DFT results

At the LAK on r2SCAN geometries level, a Ga atom (bonded to 5 O; 3.23 Å from the defect) at interstitial H (charge -1; as H on metal; nearest metals Ga at 1.5 Å, Ga at 2.9 Å, Ga at 2.9 Å, Ga at 3.0 Å and Ga at 3.0 Å) in amorphous Ga2O3 (remark: such values missed their lab check; a learned potential made the glass; usually not the lowest form at this charge; includes a lasting rearrangement of the glass) shows a ⁷¹Ga NMR quadrupolar coupling parameter C_Q of 15.9 MHz.

According to DFT-r2SCAN, a Ga atom (neighbours O at 1.80, 1.81, 1.87 and 1.88 Å; nearest metal Zn at 2.91 Å; 2.34 Å from the defect) at interstitial H (charge +1; as a hydroxyl; nearest metals Ga at 2.3 Å, Ga at 2.7 Å, Zn at 2.7 Å, In at 2.8 Å and Zn at 3.0 Å) in amorphous InGaZnO4 (cooled at 270 K/ps) (remark: such values missed their lab check; a learned potential made the glass) has a ⁷¹Ga NMR quadrupolar coupling parameter C_Q of -10.4 MHz and an EFG tensor asymmetry of 0.51.

At the HSE06 on r2SCAN geometries level, a Ga atom (bonded to 5 O; 3.65 Å from the defect) at an O vacancy holding one H (charge -1; as H on metal; the missing O was bonded to 1 Ga and 3 Zn; nearest metals Ga at 1.5 Å, Zn at 1.7 Å, Zn at 1.8 Å, Zn at 2.0 Å and Ga at 3.3 Å) in amorphous Ga-Zn mixed oxide with a molar Ga-to-Zn ratio of 1:1 (remark: such values missed their lab check; a learned potential made the glass; metals trap two of the electrons, and in HSE06 such forms are almost never as stable as charge +1) shows a ⁷¹Ga NMR quadrupolar coupling parameter C_Q of -26.6 MHz.

At the LAK on r2SCAN geometries level, a Ga atom (bonded to 3 O and 1 H; to 4 O without the defect; 1.67 Å from the defect) at an O vacancy holding one H (charge +1; as H on metal; the missing O was bonded to 3 Ga; nearest metals Ga at 1.7 Å, Ga at 1.8 Å, Ga at 2.2 Å, Ga at 3.5 Å and Ga at 3.5 Å) in amorphous Ga-Zn mixed oxide with a molar Ga-to-Zn ratio of 5:1 (remark: such values missed their lab check; a learned potential made the glass) shows a ⁷¹Ga NMR quadrupolar coupling parameter C_Q of 27.0 MHz.

According to r2SCAN with semicore states, a Ga atom (bonded to 4 O at 1.83 to 1.88 Å) in amorphous In-Ga-Zn oxide (In:Ga:Zn = 2:2:1) (defect-free, quenched sample 5) (remark: such values missed their lab check; a learned potential made the glass) has a ⁷¹Ga NMR quadrupolar coupling parameter C_Q of 21.4 MHz.

At the DFT-r2SCAN level, a Ga atom (bonded to 4 O; 3.03 Å from the defect) at an O vacancy holding one H (charge +1; as H on metal; the missing O was bonded to 1 In, 1 Ga and 1 Zn; nearest metals Zn at 1.7 Å, Ga at 2.0 Å, In at 2.6 Å, Ga at 3.1 Å and Ga at 3.2 Å) in a-InGaZnO (In:Ga:Zn = 1:3:2) (remark: such values missed their lab check; a learned potential made the glass) shows a ⁷¹Ga NMR quadrupolar coupling parameter C_Q of 21.1 MHz and an EFG tensor asymmetry of 0.74.

According to LAK on r2SCAN geometries, a Ga atom (bonded to 5 O; 1.96 Å from the defect) at an O vacancy (charge +2; the missing O was bonded to 3 Ga; nearest metals Ga at 2.0 Å, Ga at 2.1 Å, Ga at 2.2 Å, Zn at 2.7 Å and Zn at 3.1 Å) in a-InGaZnO (In:Ga:Zn = 1:2:1) (remark: such values missed their lab check; a learned potential made the glass) has a ⁷¹Ga NMR quadrupolar coupling parameter C_Q of 20.1 MHz.

At the HSE06 on r2SCAN geometries level, a Ga atom (bonded to 4 O; 3.12 Å from the defect) at an O vacancy (charge 0; the missing O was bonded to 1 In, 1 Ga and 1 Zn; nearest metals In at 1.4 Å, Zn at 1.9 Å, Zn at 2.7 Å, Ga at 3.1 Å and In at 3.4 Å) in a-InGaZnO (In:Ga:Zn = 4:2:3) (remark: such values missed their lab check; a learned potential made the glass; the sign means little, as η is near 1) shows a ⁷¹Ga NMR quadrupolar coupling parameter C_Q of -19.7 MHz.

At the HSE06 on r2SCAN geometries level, a Ga atom (bonded to 4 O; 3.32 Å from the defect) at interstitial H (charge +1; as a hydroxyl; nearest metals In at 2.7 Å, In at 2.8 Å, In at 2.9 Å, In at 2.9 Å and In at 3.0 Å) in a-InGaZnO (In:Ga:Zn = 2:3:1) (remark: such values missed their lab check; a learned potential made the glass) shows a ⁷¹Ga NMR quadrupolar coupling parameter C_Q of 12.2 MHz.

At the DFT-r2SCAN level, a Ga atom (bonded to 4 O; to 5 O without the defect; 1.98 Å from the defect) at an O vacancy (charge +2; the missing O was bonded to 1 In, 1 Ga and 2 Zn; nearest metals Ga at 2.0 Å, Zn at 2.1 Å, Zn at 2.6 Å, In at 2.7 Å and Zn at 3.2 Å) in a-InGaZnO (In:Ga:Zn = 1:1:4) (remark: such values missed their lab check; a learned potential made the glass; includes a lasting rearrangement of the glass) shows a ⁷¹Ga NMR quadrupolar coupling parameter C_Q of 18.9 MHz and an EFG tensor asymmetry of 0.67.

At the LAK on r2SCAN geometries level, a Ga atom (bonded to 4 O; 3.68 Å from the defect) at interstitial H (charge -1; as H on metal; nearest metals Zn at 1.7 Å, Zn at 1.8 Å, Zn at 2.6 Å, Zn at 3.3 Å and Zn at 3.3 Å) in amorphous Ga-Zn mixed oxide with a molar Ga-to-Zn ratio of 1:5 (remark: such values missed their lab check; a learned potential made the glass; usually not the lowest form at this charge; the sign means little, as η is near 1) shows a ⁷¹Ga NMR quadrupolar coupling parameter C_Q of -15.0 MHz.

According to LAK on r2SCAN geometries, a Ga atom (bonded to 4 O; to 5 O without the defect; 2.16 Å from the defect) at an O vacancy holding one H (charge +1; as H on metal; the missing O was bonded to 4 Ga; nearest metals Ga at 1.8 Å, Ga at 2.0 Å, Ga at 2.2 Å, Ga at 2.2 Å and Ga at 3.3 Å) in amorphous In-Ga mixed oxide with a molar In-to-Ga ratio of 1:2 (remark: such values missed their lab check; a learned potential made the glass) has a ⁷¹Ga NMR quadrupolar coupling parameter C_Q of 18.4 MHz.

According to LAK on r2SCAN geometries, a Ga atom (bonded to 4 O; 3.37 Å from the defect) at an O vacancy (charge +2; the missing O was bonded to 2 In and 1 Zn; nearest metals In at 2.3 Å, In at 2.6 Å, Zn at 2.8 Å, Ga at 2.9 Å and Ga at 3.4 Å) in amorphous In-Ga-Zn oxide (In:Ga:Zn = 3:2:1) (remark: such values missed their lab check; a learned potential made the glass; the sign means little, as η is near 1) has a ⁷¹Ga NMR quadrupolar coupling parameter C_Q of 8.4 MHz.

According to HSE06 on r2SCAN geometries, a Ga atom (bonded to 4 O at 1.81 to 1.95 Å) in amorphous In-Ga-Zn oxide (In:Ga:Zn = 1:3:6) (defect-free, quenched sample 4) (remark: such values missed their lab check; a learned potential made the glass) has a ⁷¹Ga NMR quadrupolar coupling parameter C_Q of 25.9 MHz.

According to LAK on r2SCAN geometries, a Ga atom (bonded to 4 O; 3.77 Å from the defect) at an O vacancy (charge +2; the missing O was bonded to 1 Ga and 3 Zn; nearest metals Ga at 2.1 Å, Zn at 2.2 Å, Zn at 2.4 Å, Zn at 3.1 Å and Zn at 3.1 Å) in amorphous Ga-Zn mixed oxide with a molar Ga-to-Zn ratio of 1:2 (remark: such values missed their lab check; a learned potential made the glass) has a ⁷¹Ga NMR quadrupolar coupling parameter C_Q of 20.9 MHz.

According to DFT-r2SCAN, a Ga atom (with a share of the trapped electrons; neighbours O at 1.90, 1.93, 1.93 and 2.11 Å; nearest metal Zn at 2.52 Å; 1.67 Å from the defect) at an O vacancy (charge 0; the missing O was bonded to 1 In, 1 Ga and 2 Zn; nearest metals Zn at 1.5 Å, Ga at 1.7 Å, In at 1.9 Å, Zn at 2.6 Å and Zn at 3.6 Å) in a-InGaZnO (In:Ga:Zn = 2:1:2) (remark: such values missed their lab check; a learned potential made the glass) has a ⁷¹Ga NMR quadrupolar coupling parameter C_Q of 12.1 MHz and an EFG tensor asymmetry of 0.68.

According to HSE06 on r2SCAN geometries, a Ga atom (bonded to 5 O; 3.56 Å from the defect) at an O vacancy holding two H (charge +2; as one H on metal and a hydroxyl; the missing O was bonded to 3 Ga; nearest metals Ga at 2.0 Å, Ga at 2.2 Å, Ga at 2.6 Å, Ga at 3.2 Å and Ga at 3.4 Å) in amorphous In-Ga mixed oxide with a molar In-to-Ga ratio of 1:5 (remark: such values missed their lab check; a learned potential made the glass) has a ⁷¹Ga NMR quadrupolar coupling parameter C_Q of 23.8 MHz.

At the LAK on r2SCAN geometries level, a Ga atom (bonded to 5 O at 1.87 to 2.04 Å) in amorphous Ga-Zn oxide (Ga:Zn = 2:1) (defect-free, quenched sample 2) (remark: such values missed their lab check; a learned potential made the glass) shows a ⁷¹Ga NMR quadrupolar coupling parameter C_Q of 9.5 MHz.

At the DFT-r2SCAN level, a Ga atom (bonded to 4 O at 1.80 to 1.91 Å) in a-InGaZnO (In:Ga:Zn = 4:1:1) (defect-free quenched configuration #1) (remark: such values missed their lab check; a learned potential made the glass) shows a ⁷¹Ga NMR quadrupolar coupling parameter C_Q of 24.3 MHz and an EFG tensor asymmetry of 0.36.

At the HSE06 on r2SCAN geometries level, a Ga atom (with a share of the trapped electrons; neighbours O at 1.86 and 1.90 Å; H at 1.99 Å; nearest metal Ga at 2.48 Å; 1.99 Å from the defect) at an O vacancy holding one H (charge -1; as H on metal; the missing O was bonded to 1 In, 1 Ga and 1 Zn; nearest metals Zn at 1.9 Å, In at 2.2 Å, Ga at 2.4 Å, Ga at 3.0 Å and Ga at 3.4 Å) in amorphous In-Ga-Zn oxide (In:Ga:Zn = 2:1:1) (remark: such values missed their lab check; a learned potential made the glass; metals trap two of the electrons, and in HSE06 such forms are almost never as stable as charge +1; includes a lasting rearrangement of the glass) shows a ⁷¹Ga NMR quadrupolar coupling parameter C_Q of 40.1 MHz and an EFG tensor asymmetry of 0.80.

According to HSE06 on r2SCAN geometries, a Ga atom (bonded to 4 O; to 5 O without the defect; 2.51 Å from the defect) at an O vacancy holding one H (charge -1; as H on metal; the missing O was bonded to 3 In and 1 Ga; nearest metals In at 1.7 Å, Ga at 2.2 Å, In at 2.2 Å, Ga at 2.5 Å and Ga at 3.5 Å) in amorphous In-Ga mixed oxide with a molar In-to-Ga ratio of 2:1 (remark: such values missed their lab check; a learned potential made the glass; metals trap two of the electrons, and in HSE06 such forms are almost never as stable as charge +1) has a ⁷¹Ga NMR quadrupolar coupling parameter C_Q of -26.1 MHz.

According to HSE06 on r2SCAN geometries, a Ga atom (neighbours O at 1.83, 1.86 and 1.89 Å; H at 1.56 Å; nearest metal Zn at 2.99 Å; 1.56 Å from the defect) at interstitial H (charge -1; as H on metal; nearest metals Ga at 1.6 Å, Ga at 2.5 Å, In at 2.7 Å, Ga at 2.9 Å and Ga at 3.4 Å) in amorphous In-Ga-Zn oxide (In:Ga:Zn = 1:4:1) (remark: such values missed their lab check; a learned potential made the glass; usually not the lowest form at this charge) has a ⁷¹Ga NMR quadrupolar coupling parameter C_Q of -21.1 MHz and an EFG tensor asymmetry of 0.79.

At the DFT-r2SCAN level, a Ga atom (bonded to 4 O; 3.46 Å from the defect) at interstitial H (charge -1; as H on metal; nearest metals Ga at 1.8 Å, In at 2.0 Å, In at 2.7 Å, In at 3.1 Å and In at 3.4 Å) in amorphous In-Ga oxide (In:Ga = 1:1) (remark: such values missed their lab check; a learned potential made the glass; usually not the lowest form at this charge; includes a lasting rearrangement of the glass) shows a ⁷¹Ga NMR quadrupolar coupling parameter C_Q of 16.0 MHz and an EFG tensor asymmetry of 0.59.

According to DFT-r2SCAN, a Ga atom (bonded to 4 O; 3.74 Å from the defect) at an O vacancy (charge +2; the missing O was bonded to 1 In and 3 Zn; nearest metals Zn at 2.2 Å, In at 2.3 Å, Zn at 2.5 Å, Zn at 2.5 Å and Zn at 3.4 Å) in a-InGaZnO (In:Ga:Zn = 3:1:2) (remark: such values missed their lab check; a learned potential made the glass) has a ⁷¹Ga NMR quadrupolar coupling parameter C_Q of 16.5 MHz and an EFG tensor asymmetry of 0.77.